Calculated properties

clean Al(100) surface after addition of 12.6 F/nm², recoil ejection of Al from the surface, kick along the outward normal to the Al atom, which has 6 Al-F and 2 Al-Al bonds to the surface and lies 1.16 Å below the highest atom, 1.27 nm² cell at 0 K, one trajectory after a recoil of 13.11 eV by r2SCAN molecular dynamics => elevation of Al relative to its starting height at an elapsed time of 5.74 fs 0.54 Å, elevation of Al relative to its starting height at an elapsed time of 12.86 fs 1.06 Å, elevation of Al relative to its starting height at an elapsed time of 20.32 fs 1.51 Å, elevation of Al relative to its starting height at an elapsed time of 30.25 fs 2.04 Å, elevation of Al relative to its starting height at an elapsed time of 40.91 fs 2.58 Å, elevation of Al relative to its starting height at an elapsed time of 50.21 fs 3.03 Å